Calculated properties

Task: estimate the harmonic transition-state theory on RPBE//rev-vdW-DF2 result for the reaction Mo(C6H6)2* → Mo(cyclo[CCHCHCHCHCH])(C6H6)* + H* on Mo(110) precovered with 1.1 C6H6 per nm² (in-plane cell area 1.75 nm²) (remark: may be too fast, as any rise to the separated fragments isn't counted; the reactant is unbound in this method, so this means little).
Answer: log10 of the forward rate coefficient in s⁻¹ at 200 °C 5.6, log10 of the forward rate coefficient in s⁻¹ at 300 °C 6.9 and log10 of the forward rate coefficient in s⁻¹ at 400 °C 7.8